crystal, symmetry, case, functional, remark, specific surface energy [J/m²]
Sr2RhGa(11-20) surface, R3m, 6.4 Å film, vdW-DF-cx, doubtful: it includes the strain energy of another functional's geometry, 0.93
MgCd2Zn2S5(010) surface, Imm2, 7.9 Å film, PET-OMAD-S (machine-learned potential), -, 0.47
NaAgF2(100) surface, C2/m, 13.6 Å film, r2SCAN, -, 0.26
Mg4NbRh5, P4/mmm, "(101) surface, 12.2 Å film", HSE06, doubtful: it includes the strain energy of another functional's geometry, 2.00
Mg3YSc3(0001) surface, P6_3/m, 7.8 Å film, r²SCAN+D3(BJ)-ATM, -, 1.19
Ag3Te(11-20) surface, P6_3/mmc, 9.2 Å film, r²SCAN+SOC, doubtful: it includes the strain energy of another functional's geometry, 0.39
Zr4Ag(001) surface, I4/mmm, 10.6 Å film, PBEsol, -, 1.56
RhPt2B(100) surface, Pmmn, 6.9 Å film, r²SCAN+SOC, doubtful: it includes the strain energy of another functional's geometry, 2.21
YRh2Zn4, P42/mnm, "(001) surface, 10.3 Å film", LDA, doubtful: it includes the strain energy of another functional's geometry, 1.81
Nb4VGa3(101) surface, I4/mcm, 4.4 Å film, HSE06, doubtful: it includes the strain energy of another functional's geometry, 2.16
Ti3W, Cmcm, "(001) surface, 4.4 Å film", r2SCAN, -, 2.06
Sr2O5I(001) surface, C2, 5.6 Å film, vdW-DF2, doubtful: it includes the strain energy of another functional's geometry, 0.63
RhIn2(111) surface, Fm-3m, 3.6 Å film, r²SCAN+SOC, -, 0.92
HfTi4MoN6(100) surface, C2/m, 13.6 Å film, PET-OMAD-S (machine-learned potential), -, 2.63
Pd2In, Pnma, "(100) surface, 8.4 Å film", PBEsol, -, 1.40
CdGa4Bi4S, R3m, "(010) surface, 8.9 Å film", PBEsol, -, 0.35
Pd8Zn2Sb(110) surface, C2/m, 7.7 Å film, PBEsol, -, 1.70
AgHS(110) surface, Ama2, 6.5 Å film, PBEsol, -, 0.13
NbGe(001) surface, P2_13, 15.3 Å film, LDA, doubtful: it includes the strain energy of another functional's geometry, 1.97
TaNbVW(110) surface, F-43m, 11.2 Å film, HSE06, doubtful: it includes the strain energy of another functional's geometry, 2.76
Ca3Pd2Ag, P4/mmm, "(110) surface, 7.5 Å film", LDA, doubtful: it includes the strain energy of another functional's geometry, 0.86
Mg3Y3Rh2Zn(10-10) surface, P-62m, 6.4 Å film, HSE06, doubtful: it includes the strain energy of another functional's geometry, 1.17
HfCuGe2(100) surface, P4/nmm, 9.4 Å film, r²SCAN+SOC, doubtful: it includes the strain energy of another functional's geometry, 1.81
YbMgSn(10-10) surface, P-62m, 6.5 Å film, PBEsol, -, 1.10